Within PET-OMAD-S (machine-learned potential), D023 hafnium trialuminide (space group I4/mmm, tetragonal) is found to have a cell volume per atom of 16.8 Å³ per atom.

Within PBE, SrPbTi2O6 (space group I-42m, tetragonal) is found to have a cell volume per atom of 12.3 Å³ per atom.